amorphous oxide of In and Zn in the atomic ratio 1:3, In atom (bonded to 6 O; 3.79 Å from the defect) at interstitial H (charge -1; as a hydroxyl; nearest metals In at 2.6 Å, Zn at 2.7 Å, In at 2.7 Å, Zn at 2.9 Å and Zn at 2.9 Å) by HSE06 on r²SCAN geometries (remark: such values missed their lab check, which had only other elements; a learned potential made the glass; it may ionize in a larger cell; metals trap two of the electrons, and in HSE06 such forms are almost never as stable as charge +1; includes a lasting rearrangement of the glass) => quadrupole coupling C_Q of ¹¹⁵In 249 MHz
amorphous indium gallium zinc oxide with an atomic ratio of In:Ga:Zn = 4:1:1, In atom (bonded to 4 O and 1 H; to 6 O without the defect; 2.18 Å from the defect) at an O vacancy with one H 4.0 Å away (charge -1; as H on metal; the missing O was bonded to 4 In; the metals nearest to the vacant site are In at 1.7 Å, In at 1.9 Å, In at 2.0 Å, Zn at 3.7 Å and Ga at 3.8 Å) by HSE06 on r²SCAN geometries (remark: such values missed their lab check, which had only other elements; a learned potential made the glass; metals trap two of the electrons, and in HSE06 such forms are almost never as stable as charge +1) => quadrupole coupling C_Q of ¹¹⁵In -277 MHz
a-InGaZnO4 (cooling rate 270 K/ps), In atom (bonded to 4 O; to 5 O without the defect; 1.77 Å from the defect) at an O vacancy with one H 3.5 Å away (charge -1; as H on metal; the missing O was bonded to 1 In and 3 Zn; the metals nearest to the vacant site are In at 1.6 Å, In at 1.8 Å, Zn at 2.0 Å, Zn at 3.6 Å and In at 3.9 Å) by HSE06 on r²SCAN geometries (remark: such values missed their lab check, which had only other elements; a learned potential made the glass; metals trap two of the electrons, and in HSE06 such forms are almost never as stable as charge +1; includes a lasting rearrangement of the glass) => quadrupole coupling C_Q of ¹¹⁵In -233 MHz
amorphous oxide of In and Zn in the atomic ratio 5:1, In atom (bonded to 5 O; 3.91 Å from the defect) at interstitial H (charge -1; as a hydroxyl; nearest metals Zn at 2.2 Å, In at 2.3 Å, In at 2.6 Å, In at 2.8 Å and In at 3.4 Å) by HSE06 on r²SCAN geometries (remark: such values missed their lab check, which had only other elements; a learned potential made the glass; it may ionize in a larger cell; metals trap two of the electrons, and in HSE06 such forms are almost never as stable as charge +1) => quadrupole coupling C_Q of ¹¹⁵In -144 MHz
amorphous indium gallium zinc oxide with an atomic ratio of In:Ga:Zn = 1:1:2, In atom (bonded to 6 O at 2.10 to 2.29 Å), melt-quench model no. 8, without defects by r²SCAN with semicore states (remark: such values missed their lab check, which had only other elements; a learned potential made the glass) => quadrupole coupling C_Q of ¹¹⁵In -156 MHz
amorphous oxide of In and Ga in the atomic ratio 1:5, In atom (neighbours O at 2.08, 2.12, 2.13, 2.17, 2.23 and 2.35 Å; nearest metal Ga at 2.90 Å; 2.51 Å from the defect) at interstitial H (charge +1; as a hydroxyl; nearest metals Ga at 2.4 Å, Ga at 2.5 Å, In at 2.5 Å, Ga at 2.7 Å and Ga at 3.3 Å) by r2SCAN meta-GGA (remark: such values missed their lab check, which had only other elements; a learned potential made the glass) => quadrupole coupling C_Q of ¹¹⁵In 197 MHz, field-gradient asymmetry η 0.30
amorphous In-Ga oxide (In:Ga = 2:1), In atom (with a share of the trapped electrons; neighbours O at 2.07, 2.19, 2.25, 2.29 and 2.43 Å; nearest metal In at 2.86 Å; 2.15 Å from the defect) at an O vacancy holding one H (charge -1; as H on metal; the missing O was bonded to 3 In and 1 Ga; nearest metals In at 1.9 Å, Ga at 2.1 Å, In at 2.1 Å, In at 2.6 Å and In at 3.3 Å) by r2SCAN meta-GGA (remark: such values missed their lab check, which had only other elements; a learned potential made the glass; the structure isn't a minimum in HSE06; it may ionize in a larger cell; metals trap two of the electrons, and in HSE06 such forms are almost never as stable as charge +1) => quadrupole coupling C_Q of ¹¹⁵In -229 MHz, field-gradient asymmetry η 0.77
amorphous indium gallium zinc oxide with an atomic ratio of In:Ga:Zn = 2:3:1, In atom (bonded to 5 O; 2.40 Å from the defect) at an O vacancy (charge +2; the missing O was bonded to 2 In, 1 Ga and 1 Zn; nearest metals In at 2.0 Å, Zn at 2.0 Å, In at 2.4 Å, Ga at 2.6 Å and Ga at 3.6 Å) by LAK on r²SCAN geometries (remark: such values missed their lab check, which had only other elements; a learned potential made the glass) => quadrupole coupling C_Q of ¹¹⁵In 337 MHz
amorphous indium gallium zinc oxide with an atomic ratio of In:Ga:Zn = 3:1:1, In atom (bonded to 6 O; 3.95 Å from the defect) at an O vacancy holding one H (charge +1; as H on metal; the missing O was bonded to 3 In and 1 Zn; nearest metals In at 2.1 Å, In at 2.2 Å, Zn at 2.2 Å, In at 2.4 Å and Ga at 2.9 Å) by LAK on r²SCAN geometries (remark: such values missed their lab check, which had only other elements; a learned potential made the glass) => quadrupole coupling C_Q of ¹¹⁵In 120 MHz
amorphous indium gallium zinc oxide with an atomic ratio of In:Ga:Zn = 10:1:1, In atom (bonded to 5 O at 2.03 to 2.31 Å), melt-quench model no. 6, without defects by r²SCAN with semicore states (remark: such values missed their lab check, which had only other elements; a learned potential made the glass) => quadrupole coupling C_Q of ¹¹⁵In -170 MHz
In2O3 in the amorphous phase, In atom (bonded to 6 O; 3.94 Å from the defect) at an O vacancy holding two H (charge +2; as one H on metal and a hydroxyl; the missing O was bonded to 4 In; nearest metals In at 2.1 Å, In at 2.1 Å, In at 2.4 Å, In at 2.6 Å and In at 3.5 Å) by r2SCAN meta-GGA (remark: such values missed their lab check, which had only other elements; a learned potential made the glass) => quadrupole coupling C_Q of ¹¹⁵In -120 MHz, field-gradient asymmetry η 0.46
amorphous In-Ga oxide (In:Ga = 3:1), In atom (bonded to 6 O at 2.14 to 2.40 Å), defect-free, quenched sample 5 by r²SCAN with semicore states (remark: such values missed their lab check, which had only other elements; a learned potential made the glass) => quadrupole coupling C_Q of ¹¹⁵In 85 MHz
amorphous oxide of In and Zn in the atomic ratio 1:1, In atom (bonded to 6 O at 2.14 to 2.28 Å), melt-quench model no. 7, without defects by r²SCAN with semicore states (remark: such values missed their lab check, which had only other elements; a learned potential made the glass) => quadrupole coupling C_Q of ¹¹⁵In 129 MHz
amorphous In-Ga-Zn oxide (In:Ga:Zn = 3:1:2), In atom (bonded to 6 O; 3.92 Å from the defect) (the higher in coupling of 2 such) at interstitial H (charge -1; as H on metal; nearest metals Zn at 1.7 Å, In at 1.9 Å, In at 2.2 Å, In at 2.8 Å and In at 3.2 Å) by r2SCAN meta-GGA (remark: such values missed their lab check, which had only other elements; a learned potential made the glass; usually not the lowest form at this charge) => quadrupole coupling C_Q of ¹¹⁵In 157 MHz, field-gradient asymmetry η 0.84
amorphous indium gallium zinc oxide with an atomic ratio of In:Ga:Zn = 1:4:1, In atom (bonded to 5 O at 2.10 to 2.12 Å), melt-quench model no. 6, without defects by LAK on r²SCAN geometries (remark: such values missed their lab check, which had only other elements; a learned potential made the glass) => quadrupole coupling C_Q of ¹¹⁵In 140 MHz
amorphous oxide of In and Zn in the atomic ratio 2:1, In atom (bonded to 6 O; to 5 O without the defect; 2.95 Å from the defect) at an O vacancy (charge +2; the missing O was bonded to 3 In; nearest metals In at 1.9 Å, In at 2.2 Å, In at 2.5 Å, In at 3.0 Å and In at 3.2 Å) by HSE06 on r²SCAN geometries (remark: such values missed their lab check, which had only other elements; a learned potential made the glass) => quadrupole coupling C_Q of ¹¹⁵In 152 MHz